Simulation summary

As measured, CdTe (Fm-3m) has a bulk modulus of 68.7 GPa (6-coordinate, high-pressure phase). With r2SCAN+rVV10, we obtain for rocksalt CdTe (space group Fm-3m, No. 225) a bulk modulus K of 57 GPa.

With r2SCAN, we obtain for cubic HoTl3 (space group Pm-3m, No. 221) a bulk modulus K of 56 GPa.

Calculations on tetragonal Sc2FeNiC (space group P4/mmm, No. 123) with r2SCAN yield a bulk modulus K of 123 GPa.

With r2SCAN, we obtain for tetragonal Ti4Rh5In (space group P4/mmm, No. 123) a bulk modulus K of 187 GPa.

Calculations on Ti6Sn2P (space group P-62m) with r2SCAN yield a bulk modulus K of 128 GPa.

Calculations on tetragonal BaAu3Ga (space group I4mm, No. 107) with r2SCAN yield a bulk modulus K of 70 GPa.

With r2SCAN, we obtain for Ti4MoSe4 (space group I4/m) a bulk modulus K of 95 GPa.

With r2SCAN, we obtain for hexagonal SnNb3S6 (space group P6_322, No. 182) a bulk modulus K of 64 GPa.

Calculations on rhombohedral Y4Cu3Ga (space group R-3m, No. 166) with r2SCAN yield a bulk modulus K of 73 GPa.

With r2SCAN, we obtain for monoclinic Li3RuO4 (space group P2/c, No. 13) a bulk modulus K of 100 GPa.

With r2SCAN, we obtain for tetragonal La4MgZn5 (space group P4/mmm, No. 123) a bulk modulus K of 49 GPa.

With r2SCAN, we obtain for cubic LaRhSi (space group P2_13, No. 198) a bulk modulus K of 106 GPa.